{"formula": "beta-Si3N4", "sg": "P63/m", "case": "Mg on Si's site next to interstitial H, charge 0, spin 1/2, about Cs symmetry, nucleus: N with 2 Si at 1.73 to 1.74 Å and 1 Mg at 1.94 Å, with the most spin", "xc": "PBEsol on HSE06 geometries", "¹⁴N isotropic hyperfine coupling constant [MHz]": 12.6, "dipolar hyperfine coupling T of ¹⁴N (A∥ = A_iso + 2T) [MHz]": 24.9, "¹⁴N quadrupole coupling constant e²qQ/h [MHz]": 3.14, "net unpaired spin inside the atomic Voronoi polyhedron [electrons]": 0.513}
{"formula": "isolated K⁰–Ga⁰ atom pair", "case": "lowest state found, E_int/Vnn, with Vnn the nuclear repulsion energy", "xc": "scalar-relativistic r2SCAN", "remark": "not checked against measurements", "screening function χ at an internuclear separation of 0.2 Å": 0.258, "screening function χ at an internuclear separation of 0.25 Å": 0.197, "screening function χ at an internuclear separation of 0.3 Å": 0.153, "screening function χ at an internuclear separation of 0.35 Å": 0.121, "screening function χ at an internuclear separation of 0.4 Å": 0.0985, "screening function χ at an internuclear separation of 0.45 Å": 0.0815}
{"formula": "hexagonal SrCo2Al9", "sg": "#191", "case": "r2SCAN-relaxed structure", "xc": "r2SCAN with spin–orbit coupling", "specific Sharvin conductance, (0001) plane [×10¹⁵ S/m²]": 0.268, "specific Sharvin conductance, (10-10) plane [×10¹⁵ S/m²]": 0.185, "specific Sharvin conductance, (11-20) plane [×10¹⁵ S/m²]": 0.182, "specific Sharvin conductance, (10-11) plane [×10¹⁵ S/m²]": 0.261}
{"formula": "α-quartz SiO2(0001) with 9.7 geminal silanols per nm²", "case": "band of the Si-O stretch of OH bonded to Si (mixed with the motion of the slab's own bonds; the lower in wavenumber of 2 such; one mode per cell), 1.4 nm² cell", "xc": "GGA-PBEsol", "remark": "such values missed their lab check in r2SCAN+rVV10; less sure, as it couples to atoms that were held", "harmonic frequency [cm-1]": 876}
{"formula": "Br(ad) layer on Sc/Si-terminated ScSi(010) (cell edges c < a < b)", "case": "slab area 1.16 × 10⁻¹⁴ cm² per cell", "xc": "rev-vdW-DF2", "remark": "not checked against measurements; the program warned about an electronic state", "integral formation energy per adsorbate at 0.9 nm⁻², referred to gaseous Br2 [eV]": -3.12, "integral formation energy per adsorbate at 2.6 nm⁻², referred to gaseous Br2 [eV]": -3.06, "integral formation energy per adsorbate at 3.4 nm⁻², referred to gaseous Br2 [eV]": -3.05, "integral formation energy per adsorbate at 5.2 nm⁻², referred to gaseous Br2 [eV]": -2.89, "integral formation energy per adsorbate at 6.0 nm⁻², referred to gaseous Br2 [eV]": -2.81, "integral formation energy per adsorbate at 6.9 nm⁻², referred to gaseous Br2 [eV]": -2.75}
{"formula": "SiH4 adsorbate on Si(111) with a complete Si–CH3 termination layer", "case": "adsorbed as the whole molecule, 0.87 per square nanometre", "xc": "ωB97M-V//r2SCAN+rVV10", "remark": "not checked against measurements", "adsorption energy, defined as E(adsorbate/surface) − E(surface) − E(free adsorbate) [eV]": -0.17}
{"formula": "COOH on EtCp-precovered Ru(0001) (1.3 EtCp/nm²)", "case": "slab area 1.59 × 10⁻¹⁴ cm² per cell", "xc": "rev-vdW-DF2", "remark": "this method missed its lab check on clean surfaces; the clean surface's cell may differ in width", "change in adsorbate binding energy from the clean surface (positive = weakened, negative = strengthened) [eV]": -0.14}
{"formula": "magnesium-doped ZrO2 in the polar Pca2_1 phase, Mg on 3.12% of cation sites with compensating V_O on 1.56% of O sites", "case": "(111) film, +3% biaxial strain, Zr31MgO63 SQS cell, single domain, axis 1 = long axis, axis 3 ∥ P (fluorite reference)", "xc": "GGA-PBEsol", "remark": "not checked against measurements; the polar phase is strongly distorted", "stress-form piezoelectric constant (e33) [C/m²]": -1.13, "stress-form piezoelectric constant (e31) [C/m²]": -1.51, "stress-form piezoelectric constant (e32) [C/m²]": -2.10, "stress-form piezoelectric constant (e15) [C/m²]": -0.15, "stress-form piezoelectric constant (e24) [C/m²]": 1.02}
{"formula": "low-density amorphous InGaZnO4 (5.53 g/cm³)", "case": "In atom (neighbours O at 2.07, 2.08, 2.09, 2.23, 2.27 and 2.49 Å; nearest metal Zn at 3.05 Å; 4.7 Å from the defect) at an O vacancy (charge +1; the missing O was bonded to 1 In, 1 Ga and 2 Zn; nearest metals Ga at 1.8 Å, Zn at 2.0 Å, In at 2.3 Å, Zn at 2.6 Å and Ga at 3.5 Å)", "xc": "HSE06 on r2SCAN geometries", "remark": "a learned potential made the glass; this form is never the stable one in HSE06", "s contribution to the local spin moment in the PAW sphere [electrons]": 0.003, "l = 1 projected spin population in the atom's PAW augmentation sphere [electrons]": 0.002, "d-projected spin population within the atomic PAW sphere [electrons]": 0.001}
{"formula": "a-InGaO (In:Ga = 1:2)", "case": "In atom (neighbours O at 2.12, 2.13, 2.18, 2.21, 2.29 and 2.39 Å; nearest metal Ga at 3.25 Å; 4.34 Å from the defect) at interstitial H (charge 0; as H on metal; nearest metals Ga at 2.1 Å, Ga at 2.5 Å, In at 2.5 Å, Ga at 2.6 Å and Ga at 3.1 Å)", "xc": "HSE06 on r2SCAN geometries", "remark": "a learned potential made the glass; this form is never the stable one in HSE06", "s contribution to the local spin moment in the PAW sphere [electrons]": 0.001, "l = 1 projected spin population in the atom's PAW augmentation sphere [electrons]": 0.002, "d-projected spin population within the atomic PAW sphere [electrons]": 0.001}
{"formula": "orthorhombic RuSb", "sg": "#62", "xc": "GGA-PBEsol", "remark": "not checked against measurements", "specific Sharvin conductance, (111) plane [×10¹⁵ S/m²]": 0.700, "⟨G/A⟩ in the ballistic limit, averaged over all plane normals [×10¹⁵ S/m²]": 0.636}
{"formula": "Al2SiO5 glass", "case": "reaction Al-O + H2O → Al-OH + H-O of one molecule with one Al-O bond, single site chosen for a low-energy TS and product: bond length 1.7 Å, Al under attack bound to 4 O, departing O bound to 2 Al with a bond angle of 126°", "xc": "r2SCAN+rVV10", "remark": "this method missed its lab check on reaction energies; a learned potential made the glass; other bonds change too; the search is unsure in glasses with a metal; the attacked bond doesn't fully break", "G(products) − G(reactants) at 25 °C with each gas at 1 bar [eV]": -1.28, "G(products) − G(reactants) at 400 °C with each gas at 1 bar [eV]": -0.64, "G(products) − G(reactants) at 900 °C with each gas at 1 bar [eV]": 0.18}